Calculations on the cesium potassium bromide CsK2Br3 [No. 71] with TASK yield a theoretical lowest direct bandgap of 7.749 eV.

With PBEsol+D3(BJ), we obtain for an isolated sheet of SbSeCl [No. 166] (3-layer) a theoretical lowest direct bandgap of 0.903 eV.